DFT results

| compound | space group | method | result |
|---|---|---|---|
| LiMnSe2 | P3m1 | r²SCAN | theoretical density 3.80 g/cm³; E_compound − E_competing phases 182 meV per atom; cohesive energy per atom 3.31 eV per atom; total DOS at the Fermi energy 0.48 per eV per atom |
| NaCrF4 | P21/c | r²SCAN | theoretical density 3.37 g/cm³; E_compound − E_competing phases 2 meV per atom; cohesive energy per atom 4.45 eV per atom |
| Ba2NiTaO6 | Fm-3m | r²SCAN+U | theoretical density 7.73 g/cm³; total DOS at the Fermi energy 0.169 per eV per atom |
| Ca2Cu2ZnSi3 | Amm2 | r²SCAN | theoretical density 4.15 g/cm³; E_compound − E_competing phases 29 meV per atom; cohesive energy per atom 3.87 eV per atom; total DOS at the Fermi energy 0.38 per eV per atom |
| TaCoGe | Pnma | r²SCAN | theoretical density 12.57 g/cm³; E_compound − E_competing phases 116 meV per atom; cohesive energy per atom 5.85 eV per atom; total DOS at the Fermi energy 0.22 per eV per atom |
| NbIBr2Cl | P-1 | r²SCAN | theoretical density 4.23 g/cm³; E_compound − E_competing phases 23 meV per atom; cohesive energy per atom 3.39 eV per atom |
| Ca2ZnN2 | I4/mmm | r²SCAN+rVV10 | theoretical density 3.65 g/cm³; E_compound − E_competing phases -113 meV per atom; cohesive energy per atom 4.05 eV per atom |
| anti-K2NiF4-type Ca4Sb2O | - | r²SCAN | theoretical density 3.90 g/cm³; E_compound − E_competing phases -71 meV per atom; cohesive energy per atom 4.18 eV per atom |
| SrLaRu2O6 | I4/mmm | r²SCAN | theoretical density 7.04 g/cm³; E_compound − E_competing phases 36 meV per atom; cohesive energy per atom 5.74 eV per atom; total DOS at the Fermi energy 0.41 per eV per atom |
| CuMnF4 | P-1 | r²SCAN | theoretical density 4.45 g/cm³; E_compound − E_competing phases 23 meV per atom; cohesive energy per atom 4.13 eV per atom |
| TiV | Pm-3m | GGA-PBE | theoretical density 5.19 g/cm³; E_compound − E_competing phases 74 meV per atom; cohesive energy per atom 5.26 eV per atom; total DOS at the Fermi energy 1.60 per eV per atom |
| BaMnO2 | P3121 | r²SCAN | theoretical density 5.51 g/cm³; E_compound − E_competing phases -15 meV per atom; cohesive energy per atom 5.16 eV per atom |
| Be7BP3 | Amm2 | r²SCAN | theoretical density 2.28 g/cm³; cohesive energy per atom 4.12 eV per atom; total DOS at the Fermi energy 0.009 per eV per atom |
| BaCeN2 | R-3m | GGA-PBE | theoretical density 6.70 g/cm³; cohesive energy per atom 5.22 eV per atom |
| Mg3PoSe2 | Imm2 | r²SCAN+rVV10 | theoretical density 4.19 g/cm³; E_compound − E_competing phases 37 meV per atom; cohesive energy per atom 3.41 eV per atom |
| BaTiSe3 | P63/mmc | r²SCAN+rVV10 | theoretical density 5.44 g/cm³; E_compound − E_competing phases 7 meV per atom; cohesive energy per atom 4.80 eV per atom; total DOS at the Fermi energy 0.22 per eV per atom |